Computed values

Within r2SCAN meta-GGA, Cd2HgSeTe2 in Cm (+1.12% shear strain between [001] and [010]) (remark: without LO-TO splitting) is found to have a highest optical phonon frequency at Γ of 173 cm-1.